Calculated properties

## SrBaTi2N4 [P4mm]
HSE06 hybrid DFT results
calculated lowest direct band-gap energy E_dir: 1.941 eV

## W3Te4 [P63/m], +3% uniaxial strain along [1-100], other dimensions held
SOGGA results
density of states within about 0.4 eV of the Fermi energy: 0.589 states/eV per atom
strain energy: 7.160 meV per atom
uniaxial tensile stress (negative in compression): 3.145 GPa

## δ1-molybdenum mononitride, [1-100]–[11-20] shear strain: +2.25%
MS2 results
density of states within about 0.2 eV of the Fermi energy: 0.548 states/eV per atom
avg. Fermi velocity v_F: 6.347 10⁵ m/s

## Ca2Br3F [Pn-3m]
PET-MAD-S 1.6 (machine-learned potential) results
remark: doubtful: the cell and its end members may not have kept one structure
ΔH_mix relative to CaF2 (Fm-3m) and CaBr2 (Fm-3m): 231.8 meV per atom

## TiNb2Ir9 [P-3m1]
PET-OMAD-S (machine-learned potential) results
ΔE_f: -0.65 eV/atom

## GdIr2Si2 [I4/mmm], biaxially strained by +2% in the (001) plane
DFT-LDA results
density of states within about 0.4 eV of the Fermi energy: 0.336 states/eV per atom
max. atomic spin moment m_s: 7.141 μB

## CoSi2 [I4/mcm]
HSE06 hybrid DFT results
ΔE_f: -0.17 eV/atom
observed: CoSi2 (Fm-3m): formation enthalpy -102.9 kJ/mol

## Li3TaS3Te [R3m]
DFT-LDA results
remark: without LO-TO splitting
ω_max(Γ): 483 cm⁻¹

## CrCu3Te4 [P-43m]
optB88-vdW results
density of states within about 0.4 eV of the Fermi energy: 0.439 states/eV per atom
spin polarization near the Fermi level: 61.41 %
max. atomic spin moment m_s: 1.622 μB

## CsKAuP [P21/m]
r2SCAN meta-GGA results
remark: doubtful
static ε_r: 12.6

## Pd2AgAs [Fm-3m]
GAM results
atomic volume: 16.7 Å^3/atom

## γ′-TiNi3
HSE06 hybrid DFT results
density of states within about 0.4 eV of the Fermi energy: 0.486 states/eV per atom

## ScCd3AlO6 [R3m], pressurized to 4 GPa
GW (G₀W₀@PBEsol) results
calculated band gap E_g: 1.87 eV

## NaBrF2 [P63/mmc]
RPA@r²SCAN results
ΔE_f: -1.82 eV/atom

## HfSn2PtS8 [C2/m], +1.5% biaxial strain in the (100) plane
BEEF-vdW results
atomic volume: 23.9 Å^3/atom

## CaLaAg2 [Fm-3m]
TPSS results
ΔE_f: -0.25 eV/atom